DFT results

| formula | space group | case | functional | remark | net spin moment [μB per atom] |
|---|---|---|---|---|---|
| TiGa3O6 | R3 | - | GGA-PBEsol | - | 0.1 |
| NiBiO4 | I41md | (110) surface, 9.5 Å film | HSE | - | 0.2 |
| monoclinic HfMoSn2Se8 | C2/m | two-dimensional structure, 2-layer stack | LDA | not the ground state | 0.0 |
| orthorhombic VPd5 | Cmmm | - | GGA-PBEsol | - | 0.1 |
| TiCo8 | I4/mmm | - | SOGGA | - | 1.2 |
| (100) orthorhombic Mn5Al surface | Cmmm | slab thickness = 5.8 Å | GGA-PBEsol | doubtful | 0.4 |
| Na3Li3Zn2NiO6 | P31m | - | r²SCAN | - | 0.1 |
| NbV2S6 | P-31m | - | rVV10 | - | 0.2 |
| (110) tetragonal RuCoCu2 surface | P4/mmm | slab thickness = 8.8 Å | LDA | - | 0.6 |
| (110) tetragonal VMn2Zn surface | P4/mmm | slab thickness = 8.2 Å | GGA-PBEsol | doubtful | 0.9 |
| orthorhombic ZrTa2MoS8 | Pmm2 | - | r2SCAN+rVV10 | - | 0.1 |
| (001) triclinic Y6CoBr10 surface | P-1 | slab thickness = 8.4 Å | GAM | - | 0.1 |